According to r2SCAN+rVV10, Rb3Y2HfS6 in C2/m has a ΔEf of -1.99 eV atom⁻¹.

At the r2SCAN level, d-type KCuF3 shows a ΔEf of -2.39 eV atom⁻¹.

At the r2SCAN+rVV10 level, BaSrAuSb in F-43m, #216 shows a ΔEf of -1.07 eV atom⁻¹.

According to r2SCAN, Ag13Al5 in Pm has a ΔEf of -0.05 eV atom⁻¹.

At the r2SCAN level, NbV2W2 in R-3m shows a ΔEf of -0.02 eV atom⁻¹.

At the r2SCAN+rVV10 level, LaMgSnBi in Pmmm, #47 shows a ΔEf of -0.61 eV atom⁻¹.

At the r2SCAN+rVV10 level, Ba2BeNpSe5 in Cmc21 shows a ΔEf of -1.81 eV atom⁻¹.

At the r2SCAN level, Cs3NiH5 in P4/mbm shows a ΔEf of -0.25 eV atom⁻¹.

According to r2SCAN, V3W6Cr2 in C2/m, #12 has a ΔEf of -0.01 eV atom⁻¹.

At the r2SCAN+rVV10 level, Rb3Pm2AcTe6 in C2/m, #12 shows a ΔEf of -1.70 eV atom⁻¹.

At the r2SCAN level, BaPd2SnAs in P4/nmm, #129 shows a ΔEf of -0.80 eV atom⁻¹.

According to r2SCAN+rVV10, Pb3S2Cl2 in C2/m, #12 has a ΔEf of -0.93 eV atom⁻¹.